Calculated properties

crystal	symmetry	functional	result
K3EuSb2O6	P-3m1	r²SCAN	J_s 0.30 T
Ca2PtPuO6	C2/m	r²SCAN+U	J_s 0.17 T
In2NpBr4Cl2	C2/m	r²SCAN+U	J_s 0.11 T
Hf3MnCo8	R3m	r²SCAN	J_s 0.98 T; spin polarization ratio at the Fermi level -50 %